Within DFT (r2SCAN), potassium peroxodicarbonate (KCO3) (R-3c) is found to have a density of 1.892 g cm⁻³, a mean nearest-neighbour (NN) spacing of 1.566 Å, a cell parameter a of 5.553 Å, a cell parameter along the c axis of 19.54 Å and an average of the 6 shortest interatomic distances from the K site of 2.735 Å.
Ga4AsN3 (P-43m) was studied in DFT (r2SCAN), where its density equals 5.914 g cm⁻³, its mean nearest-neighbour (NN) spacing equals 2.057 Å, its cell parameter a equals 4.808 Å, its average distance between As and its 4 nearest neighbours equals 2.272 Å and its average distance between N and its 4 nearest neighbours equals 2.027 Å.
ScGaO3 (R3c) was studied in DFT (r2SCAN), where its density equals 5.097 g cm⁻³, its mean nearest-neighbour (NN) spacing equals 1.957 Å, its cell parameter a equals 5.168 Å, its cell parameter along the c axis equals 13.75 Å and its average of the 6 shortest interatomic distances from the Ga site equals 2.017 Å.
Within DFT (r2SCAN), RhLiAgNaH6 (P3m1) is found to have a density of 3.510 g cm⁻³, a mean nearest-neighbour (NN) spacing of 1.795 Å, a cell parameter a of 5.160 Å, a cell parameter along the c axis of 5.062 Å, an average distance between Na and its 9 nearest neighbours of 2.530 Å and an average distance between Ag and its 9 nearest neighbours of 2.494 Å.
AgKC2N2 (C2/m) was studied in DFT (PBEsol), where its density equals 2.338 g cm⁻³, its mean nearest-neighbour (NN) spacing equals 1.585 Å and its average distance between K and its 6 nearest neighbours equals 2.828 Å. Experiment gives AgKC2N2 (trigonal (F5_10), P-31c) a density of 2.364 g/cm³.
TaLaMg2O6 (R-3) was studied in hybrid DFT (HSE06), where its density equals 6.021 g cm⁻³, its mean nearest-neighbour (NN) spacing equals 2.041 Å, its cell parameter a equals 5.568 Å, its cell parameter along the c axis equals 14.31 Å and its average of the 6 shortest interatomic distances from the Mg site equals 2.165 Å.
Within hybrid DFT (HSE06), PbLi2GeTe3Se (Cm) is found to have a density of 5.281 g cm⁻³, a mean nearest-neighbour (NN) spacing of 2.581 Å, a cell parameter a of 8.772 Å, a b lattice parameter of 10.38 Å, a cell parameter along the c axis of 6.571 Å and an interaxial angle β in the conventional cell of 127.4 deg.
Within DFT (r2SCAN), AlSc2Mg (Fm-3m) is found to have a density of 2.819 g cm⁻³, a mean nearest-neighbour (NN) spacing of 3.000 Å, a cell parameter a of 6.929 Å and an average of the 8 shortest interatomic distances from the Sc site of 3.000 Å.
Within DFT (r2SCAN), Zn3MgS4 (P-43m) is found to have a density of 3.561 g cm⁻³, a mean nearest-neighbour (NN) spacing of 2.354 Å, a cell parameter a of 5.458 Å and an average of the 4 shortest interatomic distances from the Mg site of 2.422 Å.
Ni5CoNb2 (C222) was studied in DFT (r2SCAN), where its density equals 9.298 g cm⁻³, its mean nearest-neighbour (NN) spacing equals 2.560 Å, its cell parameter a equals 5.131 Å, its b lattice parameter equals 7.299 Å, its cell parameter along the c axis equals 5.133 Å and its average distance between Co and its 12 nearest neighbours equals 2.569 Å.
ScSbO3 (C2/m) was studied in DFT (r2SCAN), where its density equals 5.072 g cm⁻³, its mean nearest-neighbour (NN) spacing equals 2.037 Å, its cell parameter a equals 10.62 Å, its b lattice parameter equals 4.021 Å, its cell parameter along the c axis equals 6.665 Å and its interaxial angle β in the conventional cell equals 98.98 deg.
AlSc3N4 (I4/mmm) was studied in hybrid DFT (HSE06), where its density equals 4.253 g cm⁻³, its mean nearest-neighbour (NN) spacing equals 2.147 Å, its cell parameter a equals 4.420 Å, its cell parameter along the c axis equals 8.710 Å and its average of the 6 shortest interatomic distances from the Al site equals 2.168 Å.
MoVSi4C6 (P3m1) was studied in DFT (r2SCAN), where its density equals 4.185 g cm⁻³, its mean nearest-neighbour (NN) spacing equals 1.901 Å, its cell parameter a equals 3.094 Å, its cell parameter along the c axis equals 15.85 Å and its average of the 4 shortest interatomic distances from the V site equals 1.957 Å.
Within DFT (r2SCAN), Ti2BaKO6 (Fm-3m) is found to have a density of 4.909 g cm⁻³, a mean nearest-neighbour (NN) spacing of 2.146 Å, a cell parameter a of 7.927 Å and an average of the 6 shortest interatomic distances from the Ti site of 1.982 Å.
Zr2S3Se (Pm) was studied in r2SCAN+D3(BJ), where its density equals 4.256 g cm⁻³, its mean nearest-neighbour (NN) spacing equals 2.558 Å, its cell parameter a equals 6.219 Å, its b lattice parameter equals 3.595 Å, its cell parameter along the c axis equals 6.566 Å and its interaxial angle β in the conventional cell equals 108.1 deg.
Within DFT (r2SCAN), LiTaO3 (Pm-3m) is found to have a density of 6.453 g cm⁻³, a mean nearest-neighbour (NN) spacing of 2.128 Å, a cell parameter a of 3.930 Å and an average of the 12 shortest interatomic distances from the Li site of 2.779 Å. Measurements on LiTaO3 (R3c) find a density of 7.5 g/cm³ (single crystal).